Within TM, AgPS (Pnma) is found to have a mean atomic volume of 20.1 Å³/atom.
HfGe₂SiO₈ (Immm) was studied in PBEsol, where its mean atomic volume equals 9.9 Å³/atom.
Within rev-vdW-DF2, PoSe₂ (R3̄m) (+2% [11̄00] uniaxial strain) is found to have a mean atomic volume of 29.5 Å³/atom.
Within r2SCAN, Hf₄InC₃ (P6₃/mmc) is found to have a mean atomic volume of 15.0 Å³/atom.
RbLiCuSe₂ (I4̄m2) was studied in SevenNet-0 (machine-learned potential), where its mean atomic volume equals 24.0 Å³/atom.
Within r2SCAN+D3(BJ), TiMo₃Se₅Te₃ (Cm) (+2.25% biaxial strain parallel to (100)) is found to have a mean atomic volume of 23.3 Å³/atom.
Within PET-OMat-S (machine-learned potential), Ag₂HgGeSe₂Te₂ (P1) (50% unlike-species pairs, P1 ordering) is found to have a mean atomic volume of 31.1 Å³/atom.
Cs₂LuInI₆ (P4/mmm) was studied in PBEsol, where its mean atomic volume equals 46.6 Å³/atom.